r2SCAN ΔSCF on r2SCAN+rVV10 geometries predicts that an O atom (in C5H7O2; bonded to C, and to Ti of the surface; one of 2 alike) of reacted acetylacetone (enol) (split into C5H7O2 (on Ti) and H (on O)) on bare rutile TiO2(110) (coverage 0.87 per nm²) (remark: not checked against measurements; other products may be lower) has an O 1s core-electron binding energy (CEBE) shift referenced to O attached to C in an isolated Hacac molecule of 0.25 eV, an initial-state part of the O 1s shift (relative to O bonded to C in gaseous Hacac) of 1.98 eV and an O 1s CLS, final-state (screening) term, relative to O bonded to C in gaseous Hacac of -1.73 eV. PBEsol ΔSCF on HSE06 geometries gives an O atom (bonded to 1 P at 1.63 Å and 1 Si at 1.63 Å with an angle of 126°; bonded to the added P; 4.4 Å into the amorphous SiO2 from the other interface) at a Si dangling bond (backed by three O) with P in place of the Si (charge 0; 5.9 Å into the amorphous SiO2 from the interface) in a stack of nitrided SiO2 on Si(001) (remark: atoms' shifts narrowly missed their lab check; one small model of the interface) a ΔBE (O 1s, same atom, with defect minus without) of 0.08 eV, a contribution of initial-state effects to the oxygen 1s XPS shift compared with the same atom without the defect of 0.38 eV and a core-hole screening contribution to the O 1s shift with respect to the same atom in the absence of the defect of -0.30 eV. HSE06 ΔSCF predicts that an O atom (bonded to 2 Al at 1.80 to 1.83 Å and 1 Zr at 2.17 Å; 4.7 Å from the defect's centre; 0.1 Å into the amorphous ZrO2 from the interface) at an O vacancy (charge +2; 0.9 Å into the amorphous Al2O3 from the interface) in a stack of amorphous Al2O3 with an amorphous ZrO2 overlayer (remark: atoms' shifts narrowly missed their lab check; one small model of the interface; includes a wider rearrangement of the stack; atoms move off their sites) has an O 1s BE shift (reference: mean peak position inside the amorphous ZrO2, defect absent) of 1.35 eV. r2SCAN ΔSCF predicts that an O atom (bonded to 2 W at 2.08 to 2.23 Å, 1 Hf at 2.17 Å and 1 La at 2.79 Å; bonded to the added La; 1.7 Å into the monoclinic HfO2(010) from the electrode's outer plane) at La on Hf's site (2.7 Å into the monoclinic HfO2(010) from the electrode's outer plane) in a stack of W(110)/m-HfO2(010)/W(110) MIM structure with 5.6 added oxygen atoms per nm² (remark: atoms' shifts narrowly missed their lab check; one small model of the interface; includes a wider rearrangement of the stack; atoms move off their sites) has a ΔBE (O 1s, same atom, with defect minus without) of -0.59 eV. r2SCAN ΔSCF gives an O atom (neighbours In at 2.10 Å (which has 5 O), In at 2.14 Å (5 O), In at 2.18 Å (5 O); 2.86 Å from the defect) at an O vacancy (charge +2; the missing O was bonded to 4 In; nearest metals In at 2.2 Å, In at 2.4 Å, In at 2.7 Å, In at 2.7 Å and In at 3.3 Å) in amorphous In-Ga oxide (In:Ga = 3:1) (remark: not checked against measurements; a learned potential made the glass; includes a lasting rearrangement of the glass; without the cell's charged background, about 0.2 eV higher per unit of positive charge) an O 1s core-level binding energy shift relative to the O average in the defect-free film of -0.54 eV. r2SCAN ΔSCF on r2SCAN+rVV10 geometries gives an O atom (bonded to H and O, and to W of the surface) of intact adsorbed H2O2 on bare W(110) (coverage 0.88 per nm²) (remark: not checked against measurements; at best metastable, as a reacted form is lower) an O 1s CLS (ref. O bonded to H and O in gaseous H2O2, work function of the adsorbate-free surface added) of -2.85 eV, an initial-state part of the O 1s shift (relative to O bonded to H and O in gaseous H2O2, after adding the adsorbate-free surface's work function) of 2.09 eV and a final-state (screening) part of the O 1s shift (relative to O bonded to H and O in gaseous H2O2, after adding the adsorbate-free surface's work function) of -4.94 eV. PBEsol ΔSCF on HSE06 geometries gives an O atom (bonded to 3 Al at 1.74 to 1.88 Å; 2.5 Å from the defect's centre; 2.0 Å into the amorphous Al2O3 from the interface) at an O vacancy (charge +2; 0.1 Å into the amorphous Al2O3 from the interface) in a stack of amorphous Al2O3 with an amorphous HfO2 overlayer (remark: atoms' shifts narrowly missed their lab check; one small model of the interface; includes a wider rearrangement of the stack; atoms move off their sites; a lower structure may be missing) a ΔBE (O 1s, same atom, with defect minus without) of 0.41 eV, a contribution of initial-state effects to the oxygen 1s XPS shift compared with the same atom without the defect of 0.45 eV and a core-hole screening contribution to the O 1s shift with respect to the same atom in the absence of the defect of -0.04 eV. r2SCAN ΔSCF predicts that Mg on the Ti site complexed with the O vacancy in antiferrodistortive SrTiO3 (charge 0, on the O site with 2 Ti at 1.96 Å and 4 Sr at 2.76 Å, atom: O with 1 Ti at 1.86 Å, 1 Mg at 1.99 Å and 4 Sr at 2.67 to 2.89 Å, 2.0 Å from the defect) (remark: such values missed their lab check) has an oxygen 1s core-electron binding energy minus its value at the same site in the defect-free lattice of -0.10 eV, an O 1s core-level binding energy shift relative to the average over O sites in the perfect crystal of -0.10 eV, an O 1s BE shift due to initial-state effects, relative to the same lattice site in the pristine bulk of -0.23 eV and a core-hole screening component of the oxygen 1s XPS chemical shift vs. the same crystallographic site in the defect-free crystal of 0.13 eV. HSE06 ΔSCF gives an O atom (bonded to 2 Zn at 1.94 to 2.06 Å, 1 Ga at 1.97 Å and 1 In at 2.14 Å; 2.8 Å from the defect's centre; 3.4 Å into the amorphous InGaZnO4 from the interface) at an O vacancy with added N (charge -1; 0.9 Å into the amorphous InGaZnO4 from the interface) in a stack of amorphous InGaZnO4 with an amorphous SiO2 overlayer (remark: atoms' shifts narrowly missed their lab check; one small model of the interface) an O 1s BE shift (reference: mean peak position inside the amorphous InGaZnO4, defect absent) of -0.59 eV. HSE06 ΔSCF on r2SCAN+rVV10 geometries gives an O atom (in O2; bonded to O, and to Si of the surface) of reacted O2 (split into O (on N) and O (on Si)) on a-Si3N4 with 4.3 F/nm² and 4.3 NH/nm² (areal coverage of 0.86 per square nanometer) (remark: not checked against measurements; one small patch, and a learned potential made the glass; the surface is metastable, as it has a lower form; other products may be lower; less sure, as electrons probably drifted into a level that the hole pulls down) an EB(O 1s) − EB(O 1s of O bonded to 2 H in gas-phase H2O) of -3.58 eV. LAK ΔSCF on r2SCAN geometries predicts that an O atom (neighbours In at 2.06 Å (which has 5 O), In at 2.17 Å (6 O), In at 2.20 Å (4 O); 2.69 Å from the defect) at an O vacancy with one H 2.8 Å away (charge -1; as H on metal; the missing O was bonded to 4 In; the metals nearest to the vacant site are In at 1.8 Å, In at 2.1 Å, In at 2.1 Å, In at 2.6 Å and In at 3.7 Å) in non-crystalline In2O3 (remark: not checked against measurements; a learned potential made the glass; it may ionize in a larger cell; metals trap two of the electrons, and in HSE06 such forms are almost never as stable as charge +1; without the cell's charged background, about 0.2 eV higher per unit of positive charge) has an O 1s core-level binding energy shift relative to the O average in the defect-free film of -0.51 eV. HSE06 ΔSCF on r2SCAN+rVV10 geometries gives an O atom (in CO2; bonded to C, and to Si of the surface) of reacted CO2 (inserted into a surface Si-Si bond) on (2×1)-reconstructed Si(100) surface with each dimer atom capped by one F (areal coverage of 0.85 per square nanometer) (remark: not checked against measurements; other products may be lower) an O 1s core-level shift (CLS) from the line of O bound to C in gas-phase CO2 of -3.03 eV. r2SCAN ΔSCF predicts that an O atom (neighbours Ga at 1.88 Å (which has 4 O), Ga at 2.02 Å (5 O), In at 2.28 Å (6 O), In at 2.49 Å (6 O)) in amorphous mixed oxide of indium, gallium and zinc in the atomic proportions 3:2:1 (non-defective cell, melt-quench realization 3) (remark: not checked against measurements; a learned potential made the glass) has an O 1s core-level binding energy shift relative to the O average in the defect-free film of 0.05 eV. LAK ΔSCF on r2SCAN geometries predicts that an O atom (neighbours Ga at 1.84 Å (which has 4 O), In at 2.02 Å (4 O), In at 2.08 Å (5 O); 2.44 Å from the defect) at an O vacancy holding one H (charge +1; as H on metal; the missing O was bonded to 3 In and 1 Ga; nearest metals In at 2.3 Å, In at 2.4 Å, Ga at 2.4 Å, In at 2.5 Å and Ga at 2.8 Å) in amorphous mixed oxide of indium, gallium and zinc in the atomic proportions 2:3:1 (remark: not checked against measurements; a learned potential made the glass; without the cell's charged background, about 0.2 eV higher per unit of positive charge) has an O 1s core-level binding energy shift relative to the O average in the defect-free film of 0.55 eV. r2SCAN ΔSCF on HSE06 geometries predicts that an O atom (bonded to 2 Zn at 1.87 to 2.12 Å, 1 Ga at 1.90 Å and 1 In at 2.29 Å; 4.5 Å from the defect's centre; 1.4 Å into the amorphous InGaZnO4 from the interface) at an O vacancy (charge +2; 2.4 Å into the amorphous InGaZnO4 from the interface) in a stack of amorphous HfO2 on amorphous InGaZnO4 (remark: atoms' shifts narrowly missed their lab check; one small model of the interface; includes a wider rearrangement of the stack; atoms move off their sites) has an O 1s BE shift (reference: mean peak position inside the amorphous InGaZnO4, defect absent) of 0.22 eV. LAK ΔSCF on r2SCAN geometries predicts that an O atom (neighbours Zn at 1.88 Å (which has 5 O), Zn at 1.90 Å (4 O), In at 2.05 Å (5 O)) in a-In-Zn-O (cation ratio In:Zn = 2:1) (non-defective cell, melt-quench realization 8) (remark: not checked against measurements; a learned potential made the glass) has an O 1s core-level binding energy shift relative to the O average in the defect-free film of -0.66 eV.